monoclinic Pd<sub>2</sub>PtCd<sub>2</sub>O<sub>8</sub> [C2/m, No. 12], at the lattice parameters of Pd<sub>2</sub>PtZn<sub>2</sub>O<sub>8</sub> by hybrid DFT (HSE06) => theoretical smallest valence-to-conduction band gap at the same k-point 2.905 eV, median optical transition energy E<sub>med</sub> 6.223 eV